Computed values

With ωB97M-V//ωB97X-D3(BJ), we obtain for the gas-phase ion-pair formation e⁻ + RhMe2 → RhMe⁺ + CH3⁻ + e⁻ (remark: not checked against measurements) a minimum energy thermochemically required for the reaction at 0 K of 9.95 eV.
With r2SCAN on HSE06 geometries, we obtain for Mg on Hf's site next to N on O's site in monoclinic HfO2 (P21/c) (charge +2, spin 1/2, on the O site with 3 Hf at a mean 2.08 Å, about C1 symmetry) a total spin population on the Hf atoms of 0.05 electrons, a total spin population on the Mg atoms of 0.02 electrons, a total spin population on the N atoms of 0.55 electrons and a total spin population on the O atoms of 0.38 electrons.